monoclinic C$_{13}$H$_{10}$Cl$_2$N$_2$O (space group C2/c, #15) by r2SCAN+rVV10 => nearest neighbours (H–N) 1.02 Å, nearest neighbours (C–H) 1.08 Å, nearest neighbours (C–O) 1.24 Å, nearest neighbours (C–C) 1.39 Å, nearest neighbours (C–Cl) 1.74 Å
monoclinic K$_3$LaAc$_2$S$_6$ (space group C2/m, #12) by r2SCAN+rVV10 => electron mass (at 15° from [10−1]) 0.67 m_e, electron mass (across that direction) 0.63 m_e